Calculated properties

When a freestanding (001)-oriented tetragonal ZrO2 (P42/nmc) thin film with a thickness of 6 cation layers (hkl in the 3.6 × 3.6 × 5.2 Å cell setting, NH-for-O substitution at 1 per 26 Å² on each face) is calculated with one-shot HSE06 on r2SCAN+rVV10 orbitals and geometries (remark: not checked against measurements; sensitive to the arrangement of H), the Δ(E_vac − E_VBM) relative to the bare film (bulk VBM, mean of the two faces) is -0.98 eV.

We ran one-shot HSE06 on r2SCAN+rVV10 orbitals and geometries on a vacuum-separated Hf0.5Zr0.5O2 (001) slab containing 6 cation planes and constructed from the nonpolar orthorhombic structure (space group Pbcn) (indexed with a = 5.0 Å, b = 5.7 Å, c = 5.2 Å, alternating Hf/Zr layers, coverage of 2 H2O per 28 Å² surface cell on each side) (remark: not checked against measurements; sensitive to the arrangement of H) and found that its Δ(E_vac − E_VBM) relative to the bare film (bulk VBM, mean of the two faces) is -0.48 eV.

When a free-standing (010) film of 6 cation layers cut from polar orthorhombic (Pca21) HfO2 (polar axis c, with 1 HCl taken up on each face per 26 Å² cell) is calculated with one-shot HSE06 on r2SCAN+rVV10 orbitals and geometries (remark: not checked against measurements; sensitive to the arrangement of H), the Δ(E_vac − E_VBM) relative to the bare film (bulk VBM, mean of the two faces) is 0.67 eV.